Simulation summary

PBEsol predicts that LuGaO3 [Cm] has a bulk modulus B of 41 GPa.

PET-OMAD-S (machine-learned potential) predicts that hexagonal-diamond Ge [P63/mmc] (+1% uniaxial strain along [11-20]) has an elastic strain energy of 0.669 meV per atom and a stress along the uniaxial loading direction (positive for tension) of 0.935 GPa.

r2SCAN+D3(BJ) predicts that a two-dimensional structure of In3Se2S (remark: doubtful) has a harmonic mean of the directional hole effective masses of 3.622 m_0.

PBE predicts that HfTi2N3 [C2/m] (Immm site ordering) has a volume per atom of 10.4 A^3/atom.

optB88-vdW gives CdF2 [Pnma] a calculated E_gap of 2.80 eV. In experiments on CdF2 (Fm-3m), the band gap is 8.0 eV (approximate value).

LDA gives ordered PbHf0.5Ti0.5O3 [Fm-3m] ((001) biaxial strain, ε = +2%) a volume per atom of 13.0 A^3/atom.

PET-MAD-S 1.6 (machine-learned potential) gives HfN [F-43m] (+2.4% biaxial strain in the (001) plane) an elastic strain energy of 12.75 meV per atom and a mean in-plane stress σ∥ (positive = tensile) of 5.774 GPa.

r2SCAN gives PdNiGe2 [Pmc21] ((001) biaxial strain, ε = -4.5%) a N(E) within ~0.2 eV of EF of 0.266 states/eV per atom, an elastic strain energy of 30.65 meV per atom and a mean in-plane stress σ∥ (positive = tensile) of -7.723 GPa.

PBE0 predicts that In2Ga2Al3Sb7 [I-4m2] has a calculated E_gap of 1.64 eV.

r2SCAN predicts that bcc Ni has a net magnetization of 0.61 μ_B/atom. As measured, Ni (bcc, Im-3m) has a saturation moment per atom of 0.52 μB (film under 3.5 nm thick on GaAs(001)).

EAM (force field) predicts that AlW2Mo3 [Pm] ((100) biaxial strain, ε = -1%) has a volume per atom of 16.0 A^3/atom.

MACE-MPA-0 (machine-learned potential) gives a two-dimensional structure of ordered Hf0.5Zr0.5S2 (remark: without LO-TO splitting) a highest-frequency Γ mode without LO–TO splitting of 313 1/cm.

LDA predicts that ordered Ta1.5Nb0.5O5 [Pm] has a volume per atom of 16.6 A^3/atom.

PBE+rVV10L predicts that Sn3PtSe8 [P-3m1] (remark: doubtful: it includes the strain energy of another functional's geometry) has a heat of formation of -0.36 eV/atom.

PW91 gives CSi2O6 [C222] an electron effective mass of 0.55 m_0.

PBE gives Sc2Cr5B2C2 [Pbam] a cell parameter a of 8.421 angstrom, a lattice parameter b of 9.069 angstrom and a c-axis lattice parameter of 2.958 angstrom.